DFT results

Compound & Symmetry & System & Method & Remark & Result & measured \\
\hline
NbZrHf$_{6}$N$_{8}$ & No. 5 & - & PET-OMat-S (machine-learned potential) & - & volume per atom 11.7 Å³ per atom & - \\
CrRhPtPd & Pm & - & DFT (r2SCAN) & - & unit-cell edge length a 2.716 Å; lattice parameter b 2.716 Å; c lattice constant 7.722 Å & - \\
AgPdZrMg & No. 216 & neutral Ag antisite on the Zr site (Ag$_{\mathrm{Zr}}$), 32-atom cell & DFT-PBEsol & - & average DOS within approximately ±0.4 eV of the Fermi level 0.628 states/eV per atom & - \\
cotunnite hafnium oxide & No. 62 & - & hybrid DFT (HSE06) & - & calculated largest spacing between adjacent energy levels near the Fermi level 5.012 eV; calculated ε(lowest unoccupied) − ε(highest occupied) 5.012 eV & HfO2 (phase not stated): band gap = 6.0 eV (gate oxide) \\
CsIF & I4/mmm & - & mBEEF & - & m$_{h}$* (harmonic average over directions) 1.835 m0 & - \\
(010)-oriented TiIn$_{2}$F$_{6}$ surface & No. 12 & 11.3 Å film & hybrid DFT (HSE06) & - & calculated min. direct gap 2.235 eV & - \\
(010)-oriented Zn$_{5}$VHf$_{6}$ surface & No. 65 & 6.9 Å film & PBEsol+DMFT & - & largest screened d-shell local moment in the paramagnetic phase 0.318 Bohr magnetons; maximum equal-time d-shell moment 1.825 Bohr magnetons; quasiparticle mass enhancement factor m*/m$_{b}$ 1.035 & - \\
HfZrGe2 & Pmc21 & (110) surface, 9.4 Å film & DFT (r2SCAN) & - & average DOS within approximately ±0.2 eV of the Fermi level 0.545 states/eV per atom & - \\
(10$\bar{1}$0)-oriented In$_{3}$CuIr$_{2}$Mg$_{3}$ surface & No. 189 & 19.8 Å film & TM & doubtful & average DOS within approximately ±0.2 eV of the Fermi level 0.415 states/eV per atom & - \\
(100)-oriented thallium gallium diselenide surface & No. 140 & 4.0 Å film & DFT-PBEsol & - & γ$_{surf}$ 0.25 J/m² & - \\
Sc2In3GaN6 & C2/m & (100) surface, 14.4 Å film & EV93 & - & WF 3.46 eV & - \\
Ga2O3 & Pbcn & (010) surface, 10.0 Å film & SevenNet-l3i5 (machine-learned potential) & - & γ$_{surf}$ 1.35 J/m² & - \\
Ti$_{2}$WSi$_{2}$C$_{5}$ & No. 160 & neutral missing Si atom (v$_{\mathrm{Si}}$) (site 1 of 2), 40-atom cell, from the pure elements & PET-OMat-S (machine-learned potential) & - & formation energy E$_{f}$ 5.81 eV & - \\
(11$\bar{2}$0)-oriented AlZn$_{3}$Sc$_{4}$ surface & No. 166 & 7.0 Å film & DFT-PBEsol & - & γ$_{surf}$ 1.46 J/m² & - \\
Al$_{2}$CoRh & No. 225 & Fe replacing Co (Fe$_{\mathrm{Co}}$), 1 in 8 & mBEEF & - & average DOS within approximately ±0.4 eV of the Fermi level 0.296 states/eV per atom & - \\
(001)-oriented AuMgSr surface & No. 62 & 4.5 Å film & DFT-PBEsol & - & γ$_{surf}$ 0.64 J/m² & - \\